SrAgSF [P4/nmm], holes
functional: HSE06 + SOC
thermoelectric power (TEP) at 600 K with doping of 1e+18 per cubic centimetre: 707 μV/K
thermoelectric power (TEP) at 600 K with doping of 1e+19 per cubic centimetre: 508 μV/K
thermoelectric power (TEP) at 600 K with doping of 1e+20 per cubic centimetre: 310 μV/K
thermoelectric power (TEP) at 600 K with doping of 1e+21 per cubic centimetre: 117 μV/K

tetragonal BiGaNi2Hf2 [I-42d, #122], hole carriers
functional: HSE06 + SOC
thermoelectric power (TEP) at 600 K with doping of 1e+18 per cubic centimetre: 33 μV/K
thermoelectric power (TEP) at 600 K with doping of 1e+19 per cubic centimetre: 428 μV/K
thermoelectric power (TEP) at 600 K with doping of 1e+20 per cubic centimetre: 277 μV/K
thermoelectric power (TEP) at 600 K with doping of 1e+21 per cubic centimetre: 104 μV/K

Mg3CrN4 [Pmn21], holes
functional: HSE06 + SOC
thermoelectric power (TEP) at 600 K with doping of 1e+18 per cubic centimetre: 759 μV/K
thermoelectric power (TEP) at 600 K with doping of 1e+19 per cubic centimetre: 561 μV/K
thermoelectric power (TEP) at 600 K with doping of 1e+20 per cubic centimetre: 365 μV/K
thermoelectric power (TEP) at 600 K with doping of 1e+21 per cubic centimetre: 183 μV/K

FeSi-type RuGe, n-type carriers
functional: HSE06 + SOC
thermoelectric power (TEP) at 600 K with doping of 1e+18 per cubic centimetre: 9 μV/K
thermoelectric power (TEP) at 600 K with doping of 1e+19 per cubic centimetre: -315 μV/K
thermoelectric power (TEP) at 600 K with doping of 1e+20 per cubic centimetre: -424 μV/K
thermoelectric power (TEP) at 600 K with doping of 1e+21 per cubic centimetre: -232 μV/K